Calculations on NiAg3 in P4/mmm with EAM (force field) yield a bulk elastic modulus of 111 GPa.